At the rev-vdW-DF2 level, CH2OH adsorbed on Ru(0001) precovered with 1.3 cod per nm² (1.59 nm² cell, cod: 1,5-cyclooctadiene) (remark: this method missed its lab check on clean surfaces; the clean surface's cell may differ in width) shows an adsorption energy penalty vs. the clean surface (positive = weaker binding) of 0.11 eV. According to optB88-vdW//rev-vdW-DF2, Al(CH3)3 adsorbed on Al-terminated Al3Ta(110) precovered with 17.2 Al per nm² (1.4 nm² cell) (remark: the same calculation in rev-vdW-DF2 missed its lab check on clean surfaces; an adsorbed state may be short-lived; it binds differently on the clean surface) has an adsorption energy penalty vs. the clean surface (positive = weaker binding) of 0.33 eV. At the RPBE//rev-vdW-DF2 level, SiH2Cl2 adsorbed on Ni-terminated δ-Ni2Si(100) (axes b < a < c) precovered with 22.9 Ni per nm² (1.05 nm² cell) (remark: the same calculation in rev-vdW-DF2 missed its lab check on clean surfaces; an adsorbed state may be short-lived; it may split as it lands; it binds differently on the clean surface) shows an adsorption energy penalty vs. the clean surface (positive = weaker binding) of 0.99 eV. At the rev-vdW-DF2 level, NH2NH* on Mo(110) at an EtCp precoverage of 2.3 nm⁻² (slab cell with a surface area of 1.75 nm²) (remark: this method missed its lab check on clean surfaces; the clean surface's cell may differ in width) shows an adsorption energy penalty vs. the clean surface (positive = weaker binding) of 0.72 eV. According to r²SCAN+rVV10//rev-vdW-DF2, Nb(CH3)3Cl2 adsorbed on Si-terminated NbSi2(10-12) precovered with 7.8 Cl per nm² (1.53 nm² cell) (remark: the same calculation in rev-vdW-DF2 missed its lab check on clean surfaces; the surface itself rearranges; an adsorbed state may be short-lived; the layer has a lower arrangement that the search missed; it binds differently on the clean surface) has an adsorption energy penalty vs. the clean surface (positive = weaker binding) of 1.16 eV. According to r²SCAN+rVV10//rev-vdW-DF2, SiHI2 adsorbed on Co/Si-terminated CoSi(100) precovered with 2.6 acac per nm² (1.56 nm² cell, acac: acetylacetonate) (remark: the same calculation in rev-vdW-DF2 missed its lab check on clean surfaces; the slab's lower magnetic state isn't used; the clean surface's cell may differ in width) has an adsorption energy penalty vs. the clean surface (positive = weaker binding) of 1.53 eV. According to RPBE//rev-vdW-DF2, adsorbed Al(CH3)2Cl on a NiAl(110) surface terminated by aluminum and nickel and already carrying 2.4 acetylacetonate ligands per square nanometer (1.64 nm² cell, acac: acetylacetonate) (remark: the same calculation in rev-vdW-DF2 missed its lab check on clean surfaces; the clean surface's cell may differ in width) has an adsorption energy penalty vs. the clean surface (positive = weaker binding) of 0.84 eV. According to r²SCAN+rVV10//rev-vdW-DF2, WF6* on Si-terminated tetragonal WSi2(112) with Cl* preadsorbed at 6.4 nm⁻² (slab cell with a surface area of 1.24 nm²) (remark: the same calculation in rev-vdW-DF2 missed its lab check on clean surfaces; the surface itself rearranges; the layer has a lower arrangement that the search missed; may include a further rebuilding of the surface; it binds differently on the clean surface) has an adsorption energy penalty vs. the clean surface (positive = weaker binding) of 1.08 eV. At the r²SCAN+rVV10//rev-vdW-DF2 level, BH2 adsorbed on Rh(211) precovered with 1.7 hfac per nm² (1.78 nm² cell, hfac: hexafluoroacetylacetonate) (remark: the same calculation in rev-vdW-DF2 missed its lab check on clean surfaces; the layer has a lower arrangement that the search missed; the search may have missed a lower arrangement of the layer; the slab's lower magnetic state isn't used; the clean surface's cell may differ in width) shows an adsorption energy penalty vs. the clean surface (positive = weaker binding) of 0.11 eV. At the RPBE//rev-vdW-DF2 level, NH2NH adsorbed on Ir(211) precovered with 1.6 (Cp) per nm² (1.82 nm² cell) (remark: the same calculation in rev-vdW-DF2 missed its lab check on clean surfaces; the clean surface's cell may differ in width) shows an adsorption energy penalty vs. the clean surface (positive = weaker binding) of 0.15 eV. According to RPBE//rev-vdW-DF2, SiH3N(CH3)2 adsorbed on Si-terminated CoSi2(111) precovered with 5.4 Co per nm² (1.12 nm² cell) (remark: the same calculation in rev-vdW-DF2 missed its lab check on clean surfaces; an adsorbed state may be short-lived; it may split as it lands; it binds differently on the clean surface) has an adsorption energy penalty vs. the clean surface (positive = weaker binding) of -1.76 eV.